{"compound": "Al2CaF8", "space_group": "P2_1/m", "method": "r²SCAN", "density [g cm⁻³]": 3.31, "E_coh [eV atom⁻¹]": 5.42}